Cs2SnI6 (Fm-3m), (111) surface, 13.3 Å film by PBE → electron affinity 5.41 eV
iron trichloride, free-standing 2D crystal by LAK → electron affinity 6.38 eV
lonsdaleite (C) (P63/mmc), (10-11) surface, 12.5 Å film, hydrogen-capped by PBE+D3 → electron affinity 0.85 eV
wurtzite zinc monosulfide (P6_3mc), (11-20) surface plane, 7.7 Å film by PW91+U → electron affinity 3.57 eV; vs measured: ZnS (phase not stated): electron affinity 3.9 eV (300 K)
boron monophosphide, (110) thin film, about 11 Å thick, with As for the outermost P by PBE0@PBE → electron affinity 4.21 eV
indium mononitride, (10-10) thin film, about 12 Å thick, with Ga for the outermost In by PBEsol → electron affinity 5.12 eV
bismuth antimonide, (11-20) thin film, about 9 Å thick, with As for the outermost Sb by PBEsol → electron affinity 4.18 eV
LaLuO3 (P3m1), (11-20) surface, 5.6 Å film by PBEsol → electron affinity 1.46 eV
PdPtTe4O10 (P-1), sheet, 2 layers by LDA → electron affinity 4.24 eV
rhombohedral ordered Ga0.25Al0.75Sb (R3m), (11-20) surface plane, 8.7 Å film by BLYP+D3 → electron affinity 3.53 eV
In2TeSe (Cm), sheet, 2 layers by rev-vdW-DF2 → electron affinity 4.67 eV
tetragonal germanium(IV) oxide (P4_32_12), (100) surface plane, 10.0 Å film by PBEsol → electron affinity 5.24 eV
rhombohedral GaAlO3 (R-3), (0001) surface plane, 4.5 Å film by PBE+D3 → electron affinity 3.24 eV
hexagonal ordered Sc0.5Al0.5N (P-6m2), (11-20) surface plane, 7.0 Å film by SCAN → electron affinity 2.05 eV
BAlAsSb (R3m), (11-20) surface, 7.7 Å film by RPBE → electron affinity 4.27 eV
rhombohedral Al2AsBi (R3m), (11-20) surface plane, 8.6 Å film by PBE → electron affinity 3.94 eV
2H delafossite copper(I) gallium oxide, (10-10) surface plane, 7.6 Å film by LDA → electron affinity 4.50 eV
cubic boron monoarsenide, (110) surface plane, 11.8 Å film by r2SCAN+D3(BJ) → electron affinity 4.90 eV
cubic cadmium monoxide (F-43m), (110) surface plane, 7.2 Å film by PBE → electron affinity 5.06 eV
orthorhombic Al3PN2 (Cmc2_1), (110) surface plane, 10.1 Å film by PBE → electron affinity 3.42 eV
rhombohedral ordered Cd0.5Zn0.5O (R3m), (11-20) surface plane, 6.7 Å film by PBE → electron affinity 4.82 eV
CdGePAs (R3m), (11-20) surface, 10.2 Å film by PBEsol → electron affinity 4.75 eV
CdSe, (110) film, about 8 Å thick by PBE+SOC → electron affinity 4.71 eV
orthorhombic Cs2Se3 (Cmc2_1), (100) surface plane, 8.1 Å film by PBE0@PBE → electron affinity 2.67 eV